Computed values

crystal & space group & method & result & measured \\
\hline
chalcopyrite CdSiAs2 & I-42d & HSE06 & computed lowest direct bandgap 1.43 eV & band gap 1.55 eV (chalcopyrite, 298 K, direct) \\
RbLiTiO$_3$ & Cmcm & PBEsol & static k value 13.8 & - \\
LiPt$_2$Al & I4/mmm & PBEsol & ρ$_{el}$-ph (T = 300 K, lowest-resistivity direction) 2.32 μΩ-cm; resistivity anisotropy ρ$_{max}$/ρ$_{min}$ 1.31; phonon contribution to the electrical resistivity at 77 K (Ziman formula) 0.47 μΩ-cm; phonon-limited (1/ρ)(dρ/dT) at T = 300 K 0.37 % per K; electron momentum relaxation time at 300 K (Drude model) 34.7 fs; PBEsol plasma energy 7.17 eV & - \\
bismuth triiodide & Cmcm & r²SCAN+D4 & closest approach in energy of the top valence band to the next lower band around the VBM 0.01 eV; hole effective mass in the lightest direction 0.84 m0; maximum eigenvalue of the hole effective-mass tensor 2.46 m0; energy separation between the highest and second-highest valence bands at the VBM k-point 0.20 eV & - \\
ThCSb & P4/nmm & r²SCAN+rVV10 & net spin moment 0.00 μB per atom & - \\
IrAl$_3$ & Pm-3n & anisotropic Eliashberg theory in PBEsol & superconducting critical temperature T$_c$ (anisotropic Migdal–Eliashberg) 0.0 K & - \\
LuNi2In & Fm-3m & r2SCAN & volume 16.1 Å^3/atom & - \\
NdRu2Ir2B4 & I41cd & r²SCAN+rVV10 & calculated density 12.00 g/cm^3; signed distance to the hull of all other phases (positive above) 63 meV per atom; DOS at E$_F$ 0.42 per eV per atom & - \\
Li$_3$MgPd$_2$Ge$_2$ & P-4m2 & r2SCAN & formation energy from the elements -0.54 eV/atom & - \\
HoCuAsF & P4/nmm & r2SCAN & volume 15.2 Å^3/atom & - \\
LiSbS2 & Cmc21 & DD-r²SCANH with spin-orbit coupling & computed E$_{gap}$ 1.96 eV & - \\
SrMg & Pm-3m & r2SCAN & formation energy from the elements -0.05 eV/atom & - \\
CaSn$_2$ & P-3m1 & r2SCAN & calculated density 5.05 g/cm^3; signed distance to the hull of all other phases (positive above) 61 meV per atom; cohesive energy 3.36 eV/atom; DOS at E$_F$ 0.11 per eV per atom & - \\
Tl$_2$CdGeTe$_4$ & I-42m & r2SCAN & ε$_{inf}$ 11.97 & - \\
CrTh$_2$N$_3$ & Immm & r²SCAN+rVV10 & net spin moment 0.00 μB per atom & - \\
defect chalcopyrite magnesium gallium selenide & - & r²SCAN+rVV10 & volume 25.1 Å^3/atom & - \\